aluminum thiophosphate (space group P-42c, #112), ε_biax = +1% in the (001) plane; PBE+D3(BJ); elastic strain energy: 0.820 meV per atom; mean in-plane stress σ_∥ (positive = tensile): 0.560 GPa
magnesium cobalt fluoride (MgCo2F8) (space group I422, #97); PBE+U; theoretical E_CBM − E_VBM over the mesh k-points only (may exceed the true E_g, taken as 0 if below 0.1 eV): 2.15 eV
ruthenium(IV) oxide (space group I41/amd, #141); LDA; D(E_F): 0.713 states/eV per atom
InAlN2 (space group P3m1), +0.75% uniaxial strain along [1-100]; PBEsol (remark: doubtful); static k value: 11.1